Computed values

PET-OMat-S (machine-learned potential) run on monoclinic C₂Mo₃N₂Zr in C2/m, monoclinic finished: formation energy = -0.42 eV/atom
DFT (PBEsol) run on NiSi₂Sr, (112̄0)-cut slab, ca. 10 Å thick, in the ordered crystal's own setting, outermost Ni sites occupied by Pt (remark: doubtful) finished: density of states within about 0.2 eV of the Fermi level = 0.423 states/eV per atom